Computed values

α-quartz SiO₂, phosphorus–carbon complex (P_Si–C_O), total magnetic moment 0 μB for q = +3 and 1 μB for q = +2 / HISS (remark: one charge is never the lowest (negative U); the pair isn't bound at some charges; an unsure charge correction; such values missed their lab check) / vertical emission energy if radiative (electron capture at charge +3): 4.04 eV / vertical photoionization energy (hole release from charge +3): 4.93 eV
a-Ga₂O₃, O atom (bonded to 3 Ga at 1.86 to 1.98 Å), defect-free, melt-quenched sample 6 / r2SCAN with semicore states (remark: such values missed their lab check; a learned potential made the glass) / quadrupole coupling C_Q of ¹⁷O: 5.85 MHz